Compound, Symmetry, System, Functional, Result
PtPd₈As₂, P1̄, "As(Pd)× center (next to 3 As, 8 Pd and 1 Pt), 33-atom cell", r²SCAN+D3(BJ)-ATM, density of states within about 0.4 eV of the Fermi level 0.585 states/eV per atom
UMnO₄, Imma, -, TASK, onset of strong absorption (10 per μm) 0.962 eV; reflectance at 589 nm 18.64 %; refractive index at 589 nm 2.224; extinction coefficient at 589 nm 0.735; refractive index at 193 nm 1.895; extinction coefficient at 193 nm 0.831
BaPdTe, P63/mmc, "Sr substituting for Ba, 1 in 8", DFT (r2SCAN), lattice constant a 4.718 Å; lattice constant c 9.050 Å; mean distance from the doped site to its 12 nearest neighbours 3.510 Å; change in volume per atom -1.141 %
MnCo₃, I4/mmm, "(1 0 0)-oriented surface, 3.5 Å film", HSEsol, work function 4.01 eV
U2O2Te, I4/mmm, "(101) surface, 7.4 Å film", DFT (r2SCAN), electron affinity 2.27 eV
VPt2Pd6, Fmmm, -, DFT (r2SCAN), density of states within about 0.2 eV of the Fermi level 1.021 states/eV per atom
BiSbSe3, -, sheet, DFT (r2SCAN), mean electron effective mass 0.13 m_e
RuNi₂Cu₂, R3̄m, "(112̄0)-oriented surface, 5.1 Å film", hybrid DFT (HSE06), calculated band gap 0.00 eV